Calculated properties

bare Cu(111), ordered monolayer of the phosphonic acid C12H27O3P (R-PO(OH)2 → RPO3* + H2, R = dodecyl)
functional: BEEF-vdW on rev-vdW-DF2 geometries
remark: this kind of calculation missed its lab check; at one density or more, includes a rearrangement of the surface; at one density or more, without spin, though the layer may be magnetic
optimal packing density among 3.64, 4.55 and 5.21 (lowest energy per molecule): 4.55 molecules/nm²

bare monoclinic HfO2(-111), ordered monolayer of the thiol C18H38S (R-SH → RS* + H*, R = octadecyl, H* on a surface anion)
functional: optB88-vdW on rev-vdW-DF2 geometries
remark: this kind of calculation missed its lab check; at one density or more, protons moved, so the layer isn't quite the equation's product
more stable of the coverages 2.29 and 4.58 by energy per molecule: 2.29 molecules/nm²

uncoated Cu2O(111) substrate, ordered monolayer of the phosphonic acid C11H25O4P (R-PO(OH)2 → RPO3H* + H*, R = 11-hydroxyundecyl, H* on a surface anion)
functional: r2SCAN+rVV10 on rev-vdW-DF2 geometries
remark: this kind of calculation missed its lab check; a non-stoichiometric surface may be more stable; at one density or more, not every molecule is bonded to the surface; at one density or more, protons moved, so the layer isn't quite the equation's product; at one density or more, includes a rearrangement of the surface
more stable of the coverages 3.23 and 4.84 by energy per molecule: 3.23 molecules/nm²